DFT results

[r2SCAN+U] Na2CuFeO4 (P2/m): field gradient Vzz (Cu) = -1.11 ×10²¹ V/m², field gradient's asymmetry (Cu) = 0.33, quadrupole coupling size (Cu) = 5.92 MHz, highest NQR line (Cu) = 3.01 MHz, field gradient Vzz (Fe) = 2.38 ×10²¹ V/m², field gradient's asymmetry (Fe) = 0.02
[r2SCAN+rVV10] TaRu2Te6 (C2/m): field gradient Vzz (Ru) = 4.72 ×10²¹ V/m², field gradient's asymmetry (Ru) = 0.41, quadrupole coupling size (Ru) = 52.5 MHz, highest NQR line (Ru) = 15.3 MHz, field gradient Vzz (Ta) = -18.5 ×10²¹ V/m², field gradient's asymmetry (Ta) = 0.37
[r²SCAN] Sc2HfSi2 (P4/mbm): field gradient Vzz (Sc) = 0.41 ×10²¹ V/m², field gradient's asymmetry (Sc) = 0.78, quadrupole coupling size (Sc) = 2.16 MHz, highest NQR line (Sc) = 0.433 MHz, field gradient Vzz (Hf) = 16.4 ×10²¹ V/m², field gradient's asymmetry (Hf) = 0.00
[r2SCAN+rVV10] RaPrCuS3 (Cmcm): field gradient Vzz (Ra) = -6.16 ×10²¹ V/m², field gradient's asymmetry (Ra) = 0.46, field gradient Vzz (Cu) = -1.67 ×10²¹ V/m², field gradient's asymmetry (Cu) = 0.28, quadrupole coupling size (Cu) = 8.89 MHz, highest NQR line (Cu) = 4.50 MHz
[r2SCAN+rVV10] Th6BCl15 (Im-3m): field gradient Vzz (Th) = -15.8 ×10²¹ V/m², field gradient's asymmetry (Th) = 0.00, quadrupole coupling size (Th) = 1189 MHz, highest NQR line (Th) = 357 MHz, field gradient Vzz (B) = 0.00 ×10²¹ V/m²
[r²SCAN] Ti4Mn2Si5 (Ibam): field gradient Vzz (Mn) = -5.04 ×10²¹ V/m², field gradient's asymmetry (Mn) = 0.79, quadrupole coupling size (Mn) = 40.2 MHz, highest NQR line (Mn) = 11.0 MHz
[r²SCAN] SrBi2InO6 (R3): field gradient Vzz (Sr) = 5.97 ×10²¹ V/m², field gradient's asymmetry (Sr) = 0.00, quadrupole coupling size (Sr) = 44.0 MHz, highest NQR line (Sr) = 7.34 MHz, field gradient Vzz (In) = 3.93 ×10²¹ V/m², field gradient's asymmetry (In) = 0.00
[r2SCAN+U] Sr2CoWO6 (C2/m): field gradient Vzz (Sr) = -2.68 ×10²¹ V/m², field gradient's asymmetry (Sr) = 0.59, quadrupole coupling size (Sr) = 19.7 MHz, highest NQR line (Sr) = 3.19 MHz, field gradient Vzz (Co) = 10.4 ×10²¹ V/m², field gradient's asymmetry (Co) = 0.04
[r²SCAN] AgAlSiO4 (R3c): field gradient Vzz (Ag) = 17.9 ×10²¹ V/m², field gradient's asymmetry (Ag) = 0.01, field gradient Vzz (Al) = -1.23 ×10²¹ V/m², field gradient's asymmetry (Al) = 0.02, quadrupole coupling size (Al) = 4.34 MHz, highest NQR line (Al) = 1.30 MHz
[r²SCAN] Sr5In2 (Ibam): field gradient Vzz (In) = 0.61 ×10²¹ V/m², field gradient's asymmetry (In) = 0.63, quadrupole coupling size (In) = 11.3 MHz, highest NQR line (In) = 1.82 MHz
[r²SCAN] MoRh2Pd (Pmmn): field gradient Vzz (Pd) = 3.12 ×10²¹ V/m², field gradient's asymmetry (Pd) = 0.65, quadrupole coupling size (Pd) = 49.8 MHz, highest NQR line (Pd) = 13.9 MHz
[r²SCAN] Y2Ni17 (R-3m): field gradient Vzz (Y) = 2.67 ×10²¹ V/m², field gradient's asymmetry (Y) = 0.00